DFT results

Crystal & Space group & System & Theory & Remark & Result \\
\hline
wurtzite aluminium nitride & P63mc & Si–Mg complex (Si_Al–Mg_Al), most stable geometry for each charge state & HSE06 & not checked against measurements & algebraically smallest eigenvalue of P_ij, the elastic dipole tensor, in the 0 charge state (positive if the crystal expands) 0.5 eV; intermediate principal elastic dipole component, charge 0 (sign convention: positive = expansive) 1.1 eV; largest principal value of the elastic dipole tensor in charge state 0 (positive for lattice expansion) 2.6 eV \\
wz-GaN:Li,Si with 8.33% Li and 16.7% Si as percentages of all cation sites & - & zero pressure, one Ga36Si8Li4N48 SQS & r2SCAN & not checked against measurements & ε_⊥^S (static, E ⊥ c) 9.72; static dielectric tensor component ε_33 at fixed strain 10.39 \\